Simulation summary

ZrFeAuIn (P4mm) by DFT (PBE) (remark: doubtful) → degree of spin polarisation around E<sub>F</sub> -14.12 %
SnHfO<sub>2</sub>S (P4/mmm, no. 123) by DFT (PBE) → orientationally averaged effective hole mass (harmonic average) 0.142 m_e
In7BAs8 (Pmm2) by PET-OMAD-S (machine-learned potential) → V/N 26.1 Å³ per atom
lithium copper oxide LiCuO (C2/c, no. 15), under an applied pressure of 2.5 GPa by DFT (r2SCAN) → length of lattice vector a 6.375 Å, b-axis length 6.962 Å, unit-cell parameter c 6.019 Å, crystal density 4.404 g/cm³, mean distance to the closest neighbouring atom 1.843 Å